DFT results

Within DFT (PBEsol), monoclinic In3GaN3Sb [Pm] is found to have a mean distance from the N site to its 4 nearest neighbours of 2.185 Å.

monoclinic Ga2Al2NAs3 [Cm] was studied in DFT (PBE), where its mean distance from the N site to its 4 nearest neighbours equals 2.092 Å.

monoclinic In7AlN7As [Pm] was studied in r2SCAN meta-GGA, where its mean distance from the N site to its 4 nearest neighbours equals 2.161 Å.

Within DFT (PBEsol), monoclinic In4Ga2N3As3 [Cm] is found to have a mean distance from the N site to its 4 nearest neighbours of 2.168 Å.

Within DFT (PBE), monoclinic Ga2AlN2Sb [Cm] is found to have a mean distance from the N site to its 4 nearest neighbours of 2.005 Å.

Within DFT (PBEsol), Ga4Al2P3N3 [Pm] is found to have a mean distance from the N site to its 4 nearest neighbours of 2.026 Å.

monoclinic Al3Ga2N3As2 [Cm] was studied in DFT (PBEsol), where its mean distance from the N site to its 4 nearest neighbours equals 1.926 Å.

monoclinic Ga3PNSb [Cm] was studied in DFT (PBEsol), where its mean distance from the N site to its 4 nearest neighbours equals 2.028 Å.

Within DFT (PBEsol), monoclinic Ga5AlN6 [Pm] is found to have a mean distance from the N site to its 4 nearest neighbours of 1.939 Å.

Within r2SCAN meta-GGA, monoclinic B2NAs [Pm] is found to have a mean distance from the N site to its 4 nearest neighbours of 1.762 Å.

monoclinic In5GaN6 [Pm] was studied in DFT (PBE), where its mean distance from the N site to its 4 nearest neighbours equals 2.149 Å.

Within DFT (PBEsol), monoclinic Ga2Al2NSb3 [Pm] is found to have a mean distance from the N site to its 4 nearest neighbours of 2.082 Å.

monoclinic GaAlNSb [Cm] was studied in DFT (PBE), where its mean distance from the N site to its 4 nearest neighbours equals 2.066 Å.

monoclinic InGaAl2N4 [Cm] was studied in DFT (PBE), where its mean distance from the N site to its 4 nearest neighbours equals 1.995 Å.

In3AlN3As [Pm] was studied in DFT (PBE), where its mean distance from the N site to its 4 nearest neighbours equals 2.171 Å.

Within DFT (PBEsol), monoclinic In4AlN2As3 [C2] is found to have a mean distance from the N site to its 4 nearest neighbours of 2.142 Å.